When a (100)-oriented MgZn4Se5 surface (No. 82) (t_film = 9.0 Å) is calculated with r²SCAN, the ionization energy is 6.0 eV. We ran HSE06 on Cs2VF4 (No. 139) (remark: not the ground state) and found that its theoretical band gap is 3.2 eV. We ran PET-OMAD-S (machine-learned potential) on a (100)-oriented AuSn surface (No. 62) (t_film = 13.0 Å) and found that its surface energy is 0.7 J/m2. We ran MS-B86bl on a (11-20)-oriented Ga2PAs surface (No. 166) (t_film = 9.8 Å) and found that its theoretical smallest direct gap is 1.056 eV. In experiments on GaP0.5As0.5 (alloy, F-43m), the smallest direct gap is 2.04 eV (polycrystal, 1e+17 carriers per cm³, 300 K, electroreflectance). When an atomically thin sheet of VPt3S3Se5 (No. 8) (number of layers: 1) is calculated with r²SCAN (remark: doubtful: it includes the strain energy of another functional's geometry), the energy of formation is -0.5 eV/atom. We ran SOGGA on a neutral arsenic monovacancy (next to 3 Ga and 1 In) in In6GaAs2Sb5 (No. 8) (relative to the pure elements, supercell of 42 atoms) (remark: doubtful: it includes the strain energy of another functional's geometry) and found that its defect formation energy is 1.8 eV. When chlorine replacing tellurium (next to 6 Bi) in SnGeBi2Te5 (No. 160) (substituted fraction x = 1/20) is calculated with HSE06 (remark: doubtful: it includes the strain energy of another functional's geometry), the substitution energy is -0.2 eV. We ran r²SCAN on sulfur replacing oxygen (site 1 of 3) in Sr2ZnO3 (No. 62) (substituted fraction x = 1/24) and found that its substitution energy is 1.8 eV.